{"formula": "BaCuZn", "sg": "P6̄m2, no. 187", "xc": "DFT (r2SCAN)", "average QTAIM atomic volume of Ba [Å^3]": 29.2, "average QTAIM atomic volume of Cu [Å^3]": 24.9, "average QTAIM atomic volume of Zn [Å^3]": 24.9}
{"formula": "Y6CTe2", "sg": "P21/c", "xc": "r2SCAN+rVV10", "average QTAIM atomic volume of Y [Å^3]": 23.3, "average QTAIM atomic volume of C [Å^3]": 20.7, "average QTAIM atomic volume of Te [Å^3]": 39.2}
{"formula": "C₁₃H₁₀IN₃O₇", "sg": "P1̄, no. 2", "xc": "r2SCAN+rVV10", "average QTAIM atomic volume of C [Å^3]": 9.7, "average QTAIM atomic volume of H [Å^3]": 4.6, "average QTAIM atomic volume of O [Å^3]": 15.9, "average QTAIM atomic volume of N [Å^3]": 8.9, "average QTAIM atomic volume of I [Å^3]": 47.0}
{"formula": "Ag₂BiS₆V₃", "sg": "P6̄2m, no. 189", "xc": "DFT (r2SCAN)", "average QTAIM atomic volume of Ag [Å^3]": 21.5, "average QTAIM atomic volume of Bi [Å^3]": 28.6, "average QTAIM atomic volume of V [Å^3]": 9.0, "average QTAIM atomic volume of S [Å^3]": 20.1}
{"formula": "FeNi", "sg": "Fd3̄m, no. 227", "xc": "DFT (r2SCAN)", "average QTAIM atomic volume of Fe [Å^3]": 10.9, "average QTAIM atomic volume of Ni [Å^3]": 11.5}
{"formula": "AuPuRbTe₃", "sg": "Cmcm, no. 63", "xc": "r2SCAN+rVV10", "average QTAIM atomic volume of Rb [Å^3]": 28.2, "average QTAIM atomic volume of Au [Å^3]": 26.2, "average QTAIM atomic volume of Pu [Å^3]": 21.4, "average QTAIM atomic volume of Te [Å^3]": 41.0}
{"formula": "C₁₂H₂₆N₂O₁₀", "sg": "P1̄, no. 2", "xc": "r2SCAN+rVV10", "average QTAIM atomic volume of C [Å^3]": 6.8, "average QTAIM atomic volume of H [Å^3]": 4.6, "average QTAIM atomic volume of O [Å^3]": 16.4, "average QTAIM atomic volume of N [Å^3]": 12.3}
{"formula": "Y3Mg3CuZn2", "sg": "P-62m", "xc": "DFT (r2SCAN)", "average QTAIM atomic volume of Y [Å^3]": 18.7, "average QTAIM atomic volume of Mg [Å^3]": 9.4, "average QTAIM atomic volume of Cu [Å^3]": 40.9, "average QTAIM atomic volume of Zn [Å^3]": 37.3}
{"formula": "Hg₄SSe₃", "sg": "Pmn2₁, no. 31", "xc": "r2SCAN+rVV10", "average QTAIM atomic volume of Hg [Å^3]": 26.7, "average QTAIM atomic volume of Se [Å^3]": 30.6, "average QTAIM atomic volume of S [Å^3]": 26.4}
{"formula": "Dy₂HoK₃S₆", "sg": "C2/m, no. 12", "xc": "r2SCAN+rVV10", "average QTAIM atomic volume of K [Å^3]": 20.5, "average QTAIM atomic volume of Dy [Å^3]": 15.7, "average QTAIM atomic volume of Ho [Å^3]": 15.3, "average QTAIM atomic volume of S [Å^3]": 32.5}
{"formula": "Al₂Sn₂Sr₃", "sg": "Immm, no. 71", "xc": "DFT (r2SCAN)", "average QTAIM atomic volume of Sr [Å^3]": 22.6, "average QTAIM atomic volume of Al [Å^3]": 23.2, "average QTAIM atomic volume of Sn [Å^3]": 52.7}
{"formula": "As₂GeTe₃Y₆", "sg": "C2/m, no. 12", "xc": "r2SCAN+rVV10", "average QTAIM atomic volume of Y [Å^3]": 16.4, "average QTAIM atomic volume of Ge [Å^3]": 35.2, "average QTAIM atomic volume of As [Å^3]": 34.3, "average QTAIM atomic volume of Te [Å^3]": 40.2}